DFT results

DD-RSH-CAM gives N vacancy in Sr2ZnN2 (I4/mmm) (remark: further charges may be stable) a (0/+) CTL above the VBM of 1.97 eV and a (0/+) CTL below the CBM of 0.02 eV.

r²SCAN+rVV10 with HSE06 band edges predicts that a Sb-for-Se substitution (Sb_Se) in GaSe (C2/m) (site 4i at 0.34 0 0.32) (remark: further charges may be stable) has a (-/0) CTL above the VBM of 0.54 eV and a (-/0) CTL below the CBM of 1.62 eV.

DFT-HSE06 gives a F-for-O substitution (F_O) in corundum-type In2O3 a (0/+) CTL above the VBM of 2.72 eV and a (0/+) CTL below the CBM of 0.02 eV.

DD-RSH-CAM gives a Nb-for-Mo substitution (Nb_Mo) in bulk Janus 3R-MoSeS a (-/0) CTL above the VBM of 0.08 eV and a (-/0) CTL below the CBM of 1.27 eV.

r²SCAN+rVV10 with HSE06 band edges predicts that a Sb-for-Sn substitution (Sb_Sn) in Sn2Zr3Se8 (C2/m) has a (0/+) CTL above the VBM of 0.88 eV and a (0/+) CTL below the CBM of 0.02 eV.

r²SCAN with HSE06 band edges gives Cd on P's site in CdSiP2 (I-42d) a (+/2+) CTL above the VBM of 0.34 eV and a (+/2+) CTL below the CBM of 1.67 eV.

r²SCAN+rVV10 with HSE06 band edges gives an Al-for-Mg substitution (Al_Mg) in CdMgTe2 (R3m) a (0/+) CTL above the VBM of 2.19 eV and a (0/+) CTL below the CBM of 0.03 eV.

DFT-HSE06 gives a S-for-Cl substitution (S_Cl) in AcCl3 (P6_3/m) (remark: further charges may be stable) a (+/3+) CTL above the VBM of 1.01 eV, a (+/3+) CTL below the CBM of 5.36 eV, a (0/+) CTL above the VBM of 1.96 eV, a (0/+) CTL below the CBM of 4.41 eV, a (-/0) CTL above the VBM of 2.52 eV and a (-/0) CTL below the CBM of 3.85 eV.